Computed values

compound	space group	system	method	result
tetragonal FeNi₅Zn₂C₂	I4/mmm, #139	-	PET-OMat-S (machine-learned potential)	cell volume per atom 10.6 Å^3/atom
monoclinic GaAl₅P₅As	Cm, #8	at a pressure of 2 GPa	HSE06	theoretical minimum direct band gap 2.519 eV